First-principles data

crystal; symmetry; case; method; calculated energy gap [eV]
barium silicide (Ba₂Si); Pnma, #62; (001) face, thickness t = 10.0 Å; DFT-HSE06; 0.35
Ir₂CuNi intermetallic; Pmm2, #25; -; DFT (LDA); 0.00
InPbClI₂; Cmcm, #63; two-dimensional (2D) nanosheet, 1 monolayer; N12-SX; 2.93
Ag₇Al intermetallic; I4/mmm, #139; (100) face, thickness t = 4.0 Å; HSEsol; 0.00
rubidium sodium manganese fluoride (Rb₂NaMnF₆); I4/mmm, #139; -; HISS; 4.88
Y₃PdAg₂ intermetallic; P4/mmm, #123; (110) face, thickness t = 7.5 Å; optB88-vdW; 0.00
RuPt₄Pd intermetallic; P4/mmm, #123; -; DFT (LDA); 0.00
SrInClBr2; P21/m; (010) surface, 9.4 Å film; DFT-PBEsol; 3.20
NaBa₃SrTa₃O₁₂; R3̄m, #166; -; B3PW91; 4.89
ordered In₀.₇₅Al₀.₂₅Sb; Amm2, #38; -; B3PW91; 1.01
Ag4Cu; I4/m; -; OFR2; 0.00
Sc₂RuCo intermetallic; P4/mmm, #123; (110) face, thickness t = 4.4 Å; PBEsol+SOC; 0.00
barium palladium phosphide (BaPdP); P6₃/mmc, #194; -; HISS+SOC; 0.00
Ca₂Pd₂Au₃ intermetallic; C2/m, #12; -; DFT-HSE06; 0.00
Ca₄SnGeTe₆; C2/m, #12; -; DFT-HSE06; 1.51
InGa₃As₃Bi; Cm, #8; -; DFT-HSE06; 0.00
Ag2SiS3; Cmc21; -; WC; 1.16
Nb₅AlSn₂ intermetallic; I4/mcm, #140; -; DFT-HSE06; 0.00
titanium palladium phosphide (TiPdP); Pnma, #62; (001) face, thickness t = 10.9 Å; HSE12s; 0.00
Cs4CdHgTe4; I222; -; GW (G0W0 from r²SCAN); 2.97
orthorhombic LaTaO₄; -; (110) face, thickness t = 3.8 Å; DFT-HSE06; 5.57
ordered AlP₀.₈Sb₀.₂; I4̄, #82; (100) face, thickness t = 8.8 Å; DFT-HSE06; 0.61
SrPd2Sb2; -; (100) film, about 14 Å thick; DFT-HSE06; 0.00
AgSeSTaO₇; Ama2, #40; -; r²SCAN-L; 2.57